| compound | symmetry | case | theory | remark | result |
|---|---|---|---|---|---|
| gas-phase oxygen transfer Rh(C2H4)2(acac) + N2O → RhO(C2H4)2(acac) + N2 | - | acac: acetylacetonate | PBE0-D3(BJ)//ωB97X-D3(BJ) | the same calculation in ωB97M-V missed its lab check on activation energies; spin-contaminated; a far lower saddle may exist | activation enthalpy at 298 K relative to the separated reactants on the singlet surface 182.5 kJ mol⁻¹ |
| HfZrO4 | Pc | Sc on Hf's site next to Ta on Hf's site, polar orthorhombic phase, Hf and Zr in alternate (001) planes, charge -1, spin 1/2, about C1 symmetry, nucleus: Sc with 7 O at 2.07 to 2.39 Å, part of the defect, 3.52 Å from the atom with the most spin | DD-PBE0 on HSE06 geometries | not checked against measurements | CQ(⁴⁵Sc) -12.7 MHz |
| amorphous HfAl2O5 | - | reaction Hf-O + H2 → Hf-H + H-O of one molecule with one Hf-O bond, at one 2.07 Å bond picked for a low product, with the attacked Hf bonded to 7 O, and the leaving O to 2 Al and 1 Hf at angles of 103° and 104° to the bond | rev-vdW-DF2 on r²SCAN+rVV10 geometries | not checked against measurements; a learned potential made the glass; the search is unsure in glasses with a metal | ΔE(free molecule + empty glass → pre-reaction complex) 0.68 eV |
| wurtzite AlN | P63mc | Mg on Al's site next to Mg on Al's site, charge -1, spin 1/2, about Cs symmetry, nucleus: Mg with 4 N at 1.99 to 2.14 Å, part of the defect, 2.14 Å from the atom with the most spin | DD-PBE0 on HSE06 geometries | - | ²⁵Mg NQCC 16.5 MHz; net unpaired spin inside the atomic Voronoi polyhedron 0.021 electrons |
| gas-phase dissociative ionization e⁻ + LaCl2(NHtBu) → LaCl2 + NHtBu⁺ (rearranged) + 2 e⁻ | - | - | PBE0-D3(BJ)//ωB97X-D3(BJ) | not checked against measurements | thermochemical threshold at 0 K 8.82 eV |
| CHC(C)NH2* → CHC(C)NH* + H* on Co/Si-terminated CoSi2(110) | - | - | optB88-vdW//rev-vdW-DF2 | not checked against measurements | ΔE_rxn (species adsorbed separately) -0.38 eV |
| GaN (wurtzite), Sr content 4.17% and Ge content 4.17% of cation sites | - | stress-free, Ga44Sr2Ge2N48 SQS supercell, one configuration | DFT (PBEsol) | not checked against measurements | static dielectric tensor component ε11 = ε22 at constant strain (3 ∥ c) 10.54; κ33 (static, fixed strain) 11.70 |
| bare Co(0001) | - | surface Co atom (bonded to 9 Co, and to S of the adsorbate; 0.1 Å above the adsorbate-free surface's top heavy atom; one of 3 alike) beside reacted COS (split into CO (on Co) and S (on Co)), coverage 1.19 per nm² | PBEsol ΔSCF on r²SCAN+rVV10 geometries | its lab check passed, but had no case like this; other products may be lower; about the mean of a spin-split line | Co 2p3/2 binding energy shift relative to the substrate peak -0.10 eV |
| adsorbate-free Au(111) surface | - | ordered monolayer of the thiol C6H5F9S (R-SH → RS* + ½ H2, R = 1H,1H,2H,2H-perfluorohexyl) | rev-vdW-DF2 | not checked against measurements; without the metal adatoms that real thiolates bind; without the herringbone reconstruction; a small difference, which magnifies errors | ΔE per added molecule (2.29 → 2.75 molecules/nm², ΔE < 0 favorable) -0.7 eV; ΔE per added molecule (2.75 → 3.43 molecules/nm², ΔE < 0 favorable) -1.1 eV |
| GaN | - | In–Ga complex (In_Ga–Ga_i), charge-state-specific ground-state geometry | HSE06 hybrid DFT | not checked against measurements | relaxation volume of the defect with charge +1, electron chemical potential at the VBM 26.7 Å3; relaxation volume of the defect with charge +1, electron chemical potential at the CBM 32.8 Å3; gradient of formation energy against tensile biaxial strain, (001) plane, charge +1, p-type limit (EF at VBM) -311 meV/%; strain derivative of the defect formation energy for uniaxial stress along [100] (tensile strain positive), charge state +1, EF at the VBM, minimum over defect orientations -156 meV/%; maximum strain derivative of the defect formation energy over orientations, uniaxial tension along [100], charge state +1, Fermi level at the VBM -73 meV/% |
| amorphous Ga-Zn-O with Ga:Zn = 1:1 | - | O atom (bonded to 1 Ga and 2 Zn; 3.08 Å from the defect) at interstitial H (charge -1; as H on metal; nearest metals Zn at 1.7 Å, Zn at 1.7 Å, Zn at 3.2 Å, Ga at 3.3 Å and Ga at 3.3 Å) | r2SCAN meta-GGA | such values missed their lab check; a learned potential made the glass; usually not the lowest form at this charge | NQCC C_Q for ¹⁷O 5.26 MHz; quadrupolar asymmetry parameter ηQ 0.22 |
| (110) CuCl | - | reaction Cu* + Cl* + H2(g) → Cu vacancy + CuH(g) + HCl(g) at a top Cu atom (originally bonded to 3 Cl), periodic surface cell, 1.60 nm² in area | RPBE//r²SCAN+rVV10 | r2SCAN+rVV10 missed its lab check on which materials etch; the whole slab distorted, so it may not be the real surface | overall reaction energy per removed atom 2.45 eV |